{"compound": "Nb3VC2N2", "space_group": "R3m, rhombohedral", "system": "fixed Hf3VC2N2 cell", "method": "DFT (PBEsol)", "density of states N(E) averaged over approximately E_F ± 0.2 eV [states/eV per atom]": 0.516}
{"compound": "Pb4C3Ge", "space_group": "Amm2, orthorhombic", "method": "LAK", "density of states N(E) averaged over approximately E_F ± 0.2 eV [states/eV per atom]": 0.159}
{"compound": "cubic Na3Bi", "method": "DFT (PBEsol)", "Voigt–Reuss–Hill shear modulus [GPa]": 10.07, "modulus of elasticity (Hill average) [GPa]": 25.94, "C11 [GPa]": 23.73, "C12 [GPa]": 18.60, "C44 [GPa]": 22.74, "ν_H": 0.287}
{"compound": "TaFe2", "space_group": "Fd-3m, cubic", "method": "EAM (force field)", "lowest zone-center optical phonon frequency (negative if imaginary) [1/cm]": 129.4}